Task: estimate the HSE06 on r2SCAN geometries result for a Ga atom (bonded to 5 O; 2.64 Å from the defect) (the higher in coupling of 2 such) at an O vacancy holding two H (charge +2; as one H on metal and a hydroxyl; the missing O was bonded to 3 Ga; nearest metals Ga at 1.7 Å, Ga at 2.1 Å, Ga at 2.9 Å, Ga at 3.3 Å and Ga at 3.4 Å) in amorphous Ga2O3 (remark: such values missed their lab check; a learned potential made the glass).
Answer: ⁷¹Ga NMR quadrupolar coupling parameter C_Q -13.7 MHz

Task: estimate the r2SCAN meta-GGA result for a Ga atom (bonded to 4 O; to 5 O without the defect; 3.51 Å from the defect) at an O vacancy holding two H (charge 0; as two H on metals; the missing O was bonded to 3 Ga; nearest metals Ga at 1.7 Å, Ga at 1.9 Å, Ga at 2.0 Å, Ga at 3.2 Å and Zn at 3.2 Å) in a-Ga-Zn-O (cation ratio Ga:Zn = 5:1) (remark: such values missed their lab check; a learned potential made the glass; includes a lasting rearrangement of the glass).
Answer: ⁷¹Ga NMR quadrupolar coupling parameter C_Q 20.8 MHz and EFG asymmetry parameter η 0.23

Task: estimate the r2SCAN meta-GGA result for a Ga atom (bonded to 4 O at 1.82 to 1.89 Å) (the lower in coupling of 2 such) in a-Ga-Zn-O (cation ratio Ga:Zn = 1:1) (pristine structure from quench run 6) (remark: such values missed their lab check; a learned potential made the glass).
Answer: ⁷¹Ga NMR quadrupolar coupling parameter C_Q 14.8 MHz and EFG asymmetry parameter η 0.41

Q: What does r2SCAN meta-GGA give for a Ga atom (bonded to 5 O; 2.77 Å from the defect) (the lower in coupling of 2 such) at interstitial H (charge +1; as a hydroxyl; nearest metals Ga at 2.3 Å, In at 2.6 Å, Ga at 2.8 Å, Ga at 2.8 Å and Ga at 2.9 Å) in amorphous indium gallium zinc oxide with an atomic ratio of In:Ga:Zn = 1:2:1 (remark: such values missed their lab check; a learned potential made the glass)?
A: The ⁷¹Ga NMR quadrupolar coupling parameter C_Q is -21.4 MHz and the EFG asymmetry parameter η is 0.55.

Q: What does HSE06 on r2SCAN geometries give for a Ga atom (bonded to 4 O; 2.87 Å from the defect) at interstitial H (charge -1; as a hydroxyl; nearest metals Ga at 2.4 Å, Ga at 2.6 Å, In at 2.7 Å, Ga at 2.9 Å and In at 2.9 Å) in a-In-Ga-O (cation ratio In:Ga = 1:2) (remark: such values missed their lab check; a learned potential made the glass; metals trap two of the electrons, and in HSE06 such forms are almost never as stable as charge +1; includes a lasting rearrangement of the glass; the sign means little, as η is near 1)?
A: The ⁷¹Ga NMR quadrupolar coupling parameter C_Q is -12.4 MHz.

Q: What does HSE06 on r2SCAN geometries give for a Ga atom (bonded to 5 O at 1.88 to 2.02 Å) in amorphous In-Ga-Zn oxide (In:Ga:Zn = 1:4:1) (defect-free, quenched sample 7) (remark: such values missed their lab check; a learned potential made the glass; the sign means little, as η is near 1)?
A: The ⁷¹Ga NMR quadrupolar coupling parameter C_Q is 8.2 MHz.

Task: estimate the HSE06 on r2SCAN geometries result for a Ga atom (bonded to 5 O; 3.13 Å from the defect) at interstitial H (charge -1; as a hydroxyl; nearest metals Ga at 2.4 Å, In at 2.5 Å, In at 2.7 Å, In at 2.7 Å and In at 2.8 Å) in a-In-Ga-O (cation ratio In:Ga = 2:1) (remark: such values missed their lab check; a learned potential made the glass; metals trap two of the electrons, and in HSE06 such forms are almost never as stable as charge +1).
Answer: ⁷¹Ga NMR quadrupolar coupling parameter C_Q -15.7 MHz

Q: What does HSE06 on r2SCAN geometries give for a Ga atom (bonded to 4 O; to 5 O without the defect; 3.94 Å from the defect) at interstitial H (charge -1; as a hydroxyl; nearest metals Ga at 2.6 Å, In at 2.7 Å, Ga at 2.8 Å, Ga at 2.9 Å and Ga at 3.2 Å) in amorphous In-Ga oxide (In:Ga = 1:5) (remark: such values missed their lab check; a learned potential made the glass; metals trap two of the electrons, and in HSE06 such forms are almost never as stable as charge +1; includes a lasting rearrangement of the glass)?
A: The ⁷¹Ga NMR quadrupolar coupling parameter C_Q is -33.0 MHz.

Task: estimate the HSE06 on r2SCAN geometries result for a Ga atom (bonded to 4 O; 3.41 Å from the defect) at an O vacancy holding two H (charge 0; as two H on metals; the missing O was bonded to 1 In, 1 Ga and 1 Zn; nearest metals Ga at 1.7 Å, Zn at 2.0 Å, In at 2.6 Å, Zn at 3.0 Å and In at 3.6 Å) in amorphous InGaZnO4 with a low mass density of 5.24 g cm⁻³ (remark: such values missed their lab check; a learned potential made the glass; includes a lasting rearrangement of the glass).
Answer: ⁷¹Ga NMR quadrupolar coupling parameter C_Q 22.1 MHz

Task: estimate the LAK on r2SCAN geometries result for a Ga atom (neighbours O at 1.85, 1.87, 1.92 and 1.97 Å; H at 1.75 Å; nearest metal Zn at 2.86 Å; 1.75 Å from the defect) at interstitial H (charge -1; as H on metal; nearest metals Ga at 1.8 Å, Zn at 1.8 Å, Zn at 2.8 Å, In at 2.9 Å and Ga at 3.1 Å) in amorphous indium gallium zinc oxide with an atomic ratio of In:Ga:Zn = 1:3:2 (remark: such values missed their lab check; a learned potential made the glass; usually not the lowest form at this charge).
Answer: ⁷¹Ga NMR quadrupolar coupling parameter C_Q 7.2 MHz and EFG asymmetry parameter η 0.49

Task: estimate the r2SCAN meta-GGA result for a Ga atom (neighbours O at 1.82, 1.87, 1.88, 1.93 and 2.21 Å; nearest metal Ga at 2.97 Å; 2.5 Å from the defect) at interstitial H (charge +1; as a hydroxyl; nearest metals In at 2.5 Å, Ga at 2.5 Å, In at 2.6 Å, In at 2.7 Å and Zn at 2.8 Å) in amorphous indium gallium zinc oxide with an atomic ratio of In:Ga:Zn = 3:1:2 (remark: such values missed their lab check; a learned potential made the glass).
Answer: ⁷¹Ga NMR quadrupolar coupling parameter C_Q 18.5 MHz and EFG asymmetry parameter η 0.12

Q: What does LAK on r2SCAN geometries give for a Ga atom (with a share of the trapped electrons; neighbours O at 1.92, 2.02 and 2.03 Å; nearest metal Zn at 2.49 Å; 3.87 Å from the defect) at an O vacancy holding one H (charge -1; as H on metal; the missing O was bonded to 2 Ga and 1 Zn; nearest metals Ga at 1.7 Å, Zn at 2.0 Å, Ga at 2.5 Å, Zn at 3.0 Å and Ga at 3.1 Å) in a-Ga-Zn-O (cation ratio Ga:Zn = 2:1) (remark: such values missed their lab check; a learned potential made the glass; metals trap two of the electrons)?
A: The ⁷¹Ga NMR quadrupolar coupling parameter C_Q is -33.1 MHz and the EFG asymmetry parameter η is 0.51.

Task: estimate the r2SCAN meta-GGA result for a Ga atom (bonded to 4 O at 1.81 to 1.86 Å) in amorphous indium gallium zinc oxide with an atomic ratio of In:Ga:Zn = 3:1:1 (pristine structure from quench run 8) (remark: such values missed their lab check; a learned potential made the glass; the sign means little, as η is near 1).
Answer: ⁷¹Ga NMR quadrupolar coupling parameter C_Q 11.5 MHz and EFG asymmetry parameter η 0.91

Task: estimate the HSE06 on r2SCAN geometries result for a Ga atom (bonded to 4 O at 1.81 to 1.89 Å) in a-In-Ga-O (cation ratio In:Ga = 3:1) (pristine structure from quench run 8) (remark: such values missed their lab check; a learned potential made the glass).
Answer: ⁷¹Ga NMR quadrupolar coupling parameter C_Q -18.6 MHz

Q: What does LAK on r2SCAN geometries give for a Ga atom (bonded to 5 O; 1.35 Å from the defect) at an O vacancy (charge +2; the missing O was bonded to 2 In and 1 Ga; nearest metals Ga at 1.3 Å, In at 2.4 Å, In at 2.5 Å, Zn at 2.9 Å and In at 3.3 Å) in amorphous In-Ga-Zn oxide (In:Ga:Zn = 10:1:1) (remark: such values missed their lab check; a learned potential made the glass; includes a lasting rearrangement of the glass)?
A: The ⁷¹Ga NMR quadrupolar coupling parameter C_Q is -19.7 MHz.

Q: What does r2SCAN meta-GGA give for a Ga atom (bonded to 4 O at 1.81 to 1.98 Å) in a-Ga-Zn-O (cation ratio Ga:Zn = 1:2) (pristine structure from quench run 7) (remark: such values missed their lab check; a learned potential made the glass)?
A: The ⁷¹Ga NMR quadrupolar coupling parameter C_Q is 23.2 MHz and the EFG asymmetry parameter η is 0.48.